First-principles data

a-SiO2 (4.1 OH/nm²), C atom (bonded to 3 H and Al; one of 2 alike) of intact adsorbed AlHMe2, coverage = 0.69/nm2 by PBEsol ΔSCF on r2SCAN+rVV10 geometries (remark: not checked against measurements; one small patch, and a learned potential made the glass; the surface is metastable, as it has a lower form; at best metastable, as a reacted form is lower) → core-level C 1s binding-energy shift (relative to C bonded to 3 H and Al in gaseous AlHMe2) -1.31 eV